{"compound": "Ti₃AlO(110) surface", "space_group": "Cmcm", "system": "11.6 Å thick", "method": "PBEsol", "DOS within ~0.2 eV of E_F [states/eV per atom]": 0.854}
{"compound": "Hf₃V₈Mo", "space_group": "Cm", "system": "neutral Va_Hf (next to 3 Hf, 1 Mo and 12 V), periodic cell with 36 atoms", "method": "optB88-vdW", "DOS within ~0.4 eV of E_F [states/eV per atom]": 1.381}
{"compound": "NiBi(100) surface", "space_group": "Cmcm", "system": "7.4 Å thick", "method": "PET-OMat-S (machine-learned potential)", "surface energy [J m⁻²]": 0.76}
{"compound": "Fe7B3", "space_group": "P63mc", "system": "S substituting for B, 1 in 12", "method": "r2SCAN", "DOS within ~0.4 eV of E_F [states/eV per atom]": 0.535, "spin polarization near E_F [%]": -38.18, "net μ_spin per cell [μB]": 60.24, "maximum local spin moment [μB]": 2.432}
{"compound": "HP2-SiS₂", "system": "Li_Si (site 2 of 3), 1 of 12 replaced", "method": "r2SCAN", "mean dopant-site bond length (CN = 4) [Å]": 2.501, "relative change in volume per atom [%]": 2.522}
{"compound": "Lu₅Tl₃", "space_group": "P6₃/mcm", "system": "neutral Tl_Lu (8-fold site), periodic cell with 32 atoms", "method": "r2SCAN", "DOS within ~0.4 eV of E_F [states/eV per atom]": 0.826}
{"compound": "BaZrO3", "space_group": "I4/mcm", "system": "C substituting for O (6-fold site), 16.7% C", "method": "CAM-B3LYP", "net μ_spin per cell [μB]": 2, "maximum local spin moment [μB]": 0.762}
{"compound": "NbSeBr₃", "space_group": "P2/c", "system": "neutral Nbᵢ, periodic cell with 40 atoms", "method": "PBEsol+DMFT", "largest long-lived d-shell local moment in the paramagnetic state [μB]": 1.099, "largest instantaneous d-shell moment m_inst [μB]": 1.850}
{"compound": "MgZrSc5Sn", "space_group": "Amm2", "method": "HISS", "DOS within ~0.4 eV of E_F [states/eV per atom]": 0.921, "energy of mixing ΔE_mix (reference states: MgZr₆Sn and MgSc₆Sn, both in space group P-6m2) [meV per atom]": 14.62}
{"compound": "HgZn₂Te₃", "space_group": "C2", "system": "Ga_Hg, 1 of 4 replaced", "method": "r2SCAN", "energy of substitution [eV]": 0.52}
{"compound": "Sr₂Pd₆BSi", "space_group": "C2/m", "method": "r2SCAN", "a-axis length [Å]": 10.24, "b lattice parameter [Å]": 5.915, "c-axis length [Å]": 6.878}
{"compound": "BaTeO₄(001) surface", "space_group": "P2₁/c", "system": "20.3 Å thick", "method": "PBEsol+D3(BJ)", "electron affinity χ [eV]": 2.81}